Computed values

1. isolated Ru adatom on monolayer WS2 under 1.5% biaxial tensile strain: HSE06//r2SCAN+rVV10 (remark: the same calculation in r2SCAN+rVV10 missed its lab check on barriers) adatom migration barrier for hopping in the most favorable direction 0.935 eV
2. single Co adatom on the Al(111) surface whose outermost layer is one-quarter Ti: PBEsol (remark: not checked against measurements; the adatom is metastable, as it's lower once it enters or rearranges the surface; functionals disagree on its spin; the added element's arrangement is assumed) adatom migration barrier for hopping in the most favorable direction 0.660 eV
3. Ge adatom on bare AlN(10-10): r2SCAN+rVV10 (remark: this method missed its lab check on barriers; assumes that the spin changes freely along the path) adatom migration barrier for hopping in the most favorable direction 0.158 eV, Ed (hopping, second easiest direction) 1.575 eV
4. isolated Ti(ads) on biaxially strained Ni(111) (ε = −1.5%, compressive): r2SCAN+rVV10 (remark: not checked against measurements) adatom migration barrier for hopping in the most favorable direction 0.097 eV
5. a single Co adatom on two layers of pseudomorphic Mo on Ta(110): RPBE (remark: not checked against measurements; the added element's arrangement is assumed) adatom migration barrier for hopping in the most favorable direction 0.414 eV
6. a single Ni adatom on graphene under 3% of biaxial tension: rev-vdW-DF2 (remark: the same calculation in r2SCAN+rVV10 missed its lab check on barriers) adatom migration barrier for hopping in the most favorable direction 0.266 eV
7. Na/H/Si(100)-(2×1) (single Na adatom, one H per dimer atom): PBEsol (remark: the same calculation in r2SCAN+rVV10 missed its lab check on barriers) adatom migration barrier for hopping in the most favorable direction 0.044 eV, Ed (hopping, second easiest direction) 0.325 eV
8. single Ni adatom on 3% biaxially tensile-strained Ir(111): PBEsol (remark: not checked against measurements) adatom migration barrier for hopping in the most favorable direction 0.371 eV